DFT (LDA) predicts that actinium (Ac) in Fm3̄m, #225 has a N(E) within ~0.2 eV of E_F of 1.979 states/eV per atom.
DFT-PBEsol predicts that the (010) surface of Ba2CuO3 in Immm (6.2 Å film) has a N(E) within ~0.2 eV of E_F of 0.325 states/eV per atom.
DFT-PBEsol gives a (112̄0)-oriented surface of intermetallic Ni₂GaAl₂ in P3m1, #156 (6.0 Å thick layer) (remark: doubtful) a N(E) within ~0.2 eV of E_F of 0.486 states/eV per atom.
DFT-PBE gives a (110)-oriented surface of CsCl-type iron monoaluminide (6.1 Å thick layer) a N(E) within ~0.2 eV of E_F of 1.264 states/eV per atom, a spin polarization near the Fermi level of -70.51 % and a largest on-site spin moment of 1.922 μ_B.
DFT-PBEsol predicts that Tl₂WCl₆ (thallium tungsten chloride) in Fm3̄m, #225 has a N(E) within ~0.2 eV of E_F of 1.173 states/eV per atom.
DFT-PBE gives a (110)-oriented surface of intermetallic ScHfRu₂ in P4/mmm, #123 (4.6 Å thick layer) a N(E) within ~0.2 eV of E_F of 1.055 states/eV per atom.
rev-vdW-DF2 predicts that a (112̄0)-oriented surface of intermetallic CoPt in R3̄m, #166 (9.3 Å thick layer) has a N(E) within ~0.2 eV of E_F of 1.232 states/eV per atom, a spin polarization near the Fermi level of -61.82 % and a largest on-site spin moment of 1.971 μ_B.
DFT-PBE predicts that a (100)-oriented surface of Ge₂Si₂TiZr in C2, #5 (4.4 Å thick layer) has a N(E) within ~0.2 eV of E_F of 0.597 states/eV per atom.
DFT-PBE predicts that a (100)-oriented surface of HfMoSi (hafnium molybdenum silicide) in Pnma, #62 (6.9 Å thick layer) has a N(E) within ~0.2 eV of E_F of 0.812 states/eV per atom.
DFT-PBEsol predicts that the (110) surface of Ti2ZnSn in Pmmm (9.5 Å film) has a N(E) within ~0.2 eV of E_F of 1.085 states/eV per atom.
DFT-PBE gives a (112̄0)-oriented surface of aluminum diboride (AlB₂) in P6/mmm, #191 (7.5 Å thick layer) a N(E) within ~0.2 eV of E_F of 0.175 states/eV per atom.
DFT (LDA) predicts that a (101̄0)-oriented surface of indium bismuthide (InBi) in P6₃/mmc, #194 (10.8 Å thick layer) has a N(E) within ~0.2 eV of E_F of 0.623 states/eV per atom.